{"compound": "MoTi3Si4", "space_group": "Cmc21, #36", "system": "(110) face, 11.7 Å film", "method": "WC", "DOS near E_F (about ±0.2 eV) [states/eV per atom]": 0.682}
{"compound": "ZnAu2MgBa", "space_group": "I-4m2, #119", "system": "(100) face, 8.7 Å film", "method": "r2SCAN+SOC", "remark": "doubtful", "DOS near E_F (about ±0.2 eV) [states/eV per atom]": 0.527}
{"compound": "CuWTa2", "space_group": "P4/mmm, #123", "system": "(110) face, 9.2 Å film", "method": "PBEsol", "DOS near E_F (about ±0.2 eV) [states/eV per atom]": 0.829}
{"compound": "Y6C2NTe3", "system": "(010)-oriented film, about 11 Å thick ({11-20} on the underlying hexagonal axes)", "method": "mBEEF", "DOS near E_F (about ±0.2 eV) [states/eV per atom]": 0.398}
{"compound": "Ru2BaO6", "space_group": "Pbam, #55", "system": "(100) face, 9.0 Å film", "method": "PBEsol", "DOS near E_F (about ±0.2 eV) [states/eV per atom]": 0.538}
{"compound": "Cu2USi2", "space_group": "I4/mmm, #139", "system": "(100) face, 3.9 Å film", "method": "PBEsol+SOC", "remark": "doubtful: differences from other cells or methods may come from unequal k-meshes, smearings or other settings", "DOS near E_F (about ±0.2 eV) [states/eV per atom]": 1.459, "highest spin magnetic moment among all atomic sites [Bohr magnetons]": 2.114, "maximum absolute m_orb over all atomic sites [Bohr magnetons]": 2.527}
{"compound": "Co3Ti", "system": "(0001)-oriented film, about 8 Å thick, with Ta for the outermost Ti", "method": "r²SCAN", "DOS near E_F (about ±0.2 eV) [states/eV per atom]": 0.591, "degree of spin polarisation around E_F [%]": -75.33, "highest spin magnetic moment among all atomic sites [Bohr magnetons]": 1.428}
{"compound": "Hf2Se", "system": "(0001)-oriented film, about 12 Å thick, with Zr for the outermost Hf", "method": "r²SCAN", "DOS near E_F (about ±0.2 eV) [states/eV per atom]": 1.215}
{"compound": "Al4Pt4Ba", "space_group": "I4/m, #87", "system": "(001) face, 9.2 Å film", "method": "PBEsol", "remark": "doubtful", "DOS near E_F (about ±0.2 eV) [states/eV per atom]": 0.508}
{"compound": "PdPt2Fe3", "system": "(101)-oriented film, about 10 Å thick ({301} on the underlying tetragonal axes)", "method": "HSE06", "DOS near E_F (about ±0.2 eV) [states/eV per atom]": 0.382, "degree of spin polarisation around E_F [%]": -37.18, "highest spin magnetic moment among all atomic sites [Bohr magnetons]": 3.498}
{"compound": "Mo5W2", "space_group": "I4/mmm, #139", "method": "PBEsol", "remark": "doubtful", "DOS near E_F (about ±0.2 eV) [states/eV per atom]": 0.535}
{"compound": "Ta4AuSiC2", "space_group": "P-6m2", "method": "PBEsol", "DOS near E_F (about ±0.2 eV) [states/eV per atom]": 0.462, "Voigt–Reuss–Hill shear modulus [GPa]": 92.70, "VRH-averaged elastic modulus E [GPa]": 245.8, "c11 [GPa]": 325.8, "c12 [GPa]": 155.5, "c13 [GPa]": 207.5}
{"compound": "Cu2MgBa", "space_group": "P63/mmc, #194", "method": "optB88-vdW", "DOS near E_F (about ±0.2 eV) [states/eV per atom]": 0.584}
{"compound": "Sn2PdMg2", "space_group": "I41/amd, #141", "system": "(001) face, 19.6 Å film", "method": "N12", "DOS near E_F (about ±0.2 eV) [states/eV per atom]": 0.354}
{"compound": "Cr3Pd2", "space_group": "I4/mmm", "system": "(110) surface, 3.9 Å film", "method": "PBEsol", "DOS near E_F (about ±0.2 eV) [states/eV per atom]": 1.148}
{"compound": "CuPt2", "system": "(0001)-oriented film, about 13 Å thick, with Ni for the outermost Pt", "method": "LDA (VWN)", "remark": "doubtful", "DOS near E_F (about ±0.2 eV) [states/eV per atom]": 1.585}
{"compound": "Al2Zn2Ca", "space_group": "I4/mmm, #139", "method": "r²SCAN", "DOS near E_F (about ±0.2 eV) [states/eV per atom]": 0.330}
{"compound": "Ta2Au", "space_group": "Fmmm", "method": "LDA", "DOS near E_F (about ±0.2 eV) [states/eV per atom]": 0.629, "mean Fermi velocity ⟨v_F⟩ [10⁵ m/s]": 5.017}
{"compound": "NbRh2Al", "system": "(110) film, about 8 Å thick, with Sn for the outermost Al", "method": "LDA", "DOS near E_F (about ±0.2 eV) [states/eV per atom]": 0.739}
{"compound": "Ta2W2C3Si", "space_group": "C2/m", "system": "(010) surface, 7.7 Å film", "method": "TM", "DOS near E_F (about ±0.2 eV) [states/eV per atom]": 0.453}
{"compound": "AgV4Te8", "space_group": "F-43m, #216", "system": "(001) face, 10.9 Å film", "method": "r²SCAN", "DOS near E_F (about ±0.2 eV) [states/eV per atom]": 0.467, "degree of spin polarisation around E_F [%]": 18.26, "highest spin magnetic moment among all atomic sites [Bohr magnetons]": 2.024}
{"compound": "SnAg4Au", "system": "(010)-oriented film, about 9 Å thick (on the ordered crystal's own axes), with Sb for the outermost Sn", "method": "HSEsol", "remark": "doubtful", "DOS near E_F (about ±0.2 eV) [states/eV per atom]": 0.341}
{"compound": "Zn3Ir2Ti3", "space_group": "P-62m, #189", "method": "r²SCAN", "DOS near E_F (about ±0.2 eV) [states/eV per atom]": 0.565}
{"compound": "TiAl3-type Pt3V", "system": "(100) face, 3.8 Å film", "method": "LDA", "DOS near E_F (about ±0.2 eV) [states/eV per atom]": 1.463, "highest spin magnetic moment among all atomic sites [Bohr magnetons]": 0.000}
{"compound": "Al2PAs", "space_group": "R-3m, #166", "method": "HSE06", "DOS near E_F (about ±0.2 eV) [states/eV per atom]": 0.240}
{"compound": "Cu2Ti", "space_group": "P63/mmc, #194", "system": "(10-10) face, 8.3 Å film", "method": "HSE12", "DOS near E_F (about ±0.2 eV) [states/eV per atom]": 0.271, "degree of spin polarisation around E_F [%]": -3.22, "highest spin magnetic moment among all atomic sites [Bohr magnetons]": 1.657}
{"compound": "Zr2Y2N3", "space_group": "C2/m, #12", "system": "(001) face, 11.1 Å film", "method": "r²SCAN", "DOS near E_F (about ±0.2 eV) [states/eV per atom]": 0.617}
{"compound": "ZnLaAsN", "space_group": "R3m, #160", "system": "(11-20) face, 4.0 Å film", "method": "AM05", "DOS near E_F (about ±0.2 eV) [states/eV per atom]": 0.996}
{"compound": "Al4RuMo", "space_group": "Cmmm, #65", "system": "(100) face, 9.0 Å film", "method": "LDA", "DOS near E_F (about ±0.2 eV) [states/eV per atom]": 0.875}
{"compound": "Nb5Ta4Hf", "space_group": "P4/mmm, #123", "method": "v2-sregTM", "DOS near E_F (about ±0.2 eV) [states/eV per atom]": 1.477}
{"compound": "NbZr3S8", "space_group": "R-3m, #166", "system": "free-standing 2D crystal, 2 layers", "method": "r²SCAN", "DOS near E_F (about ±0.2 eV) [states/eV per atom]": 0.410}
{"compound": "HfScTe4", "space_group": "P2/m, #10", "system": "free-standing 2D crystal, 2 layers", "method": "LDA (VWN)", "DOS near E_F (about ±0.2 eV) [states/eV per atom]": 0.412}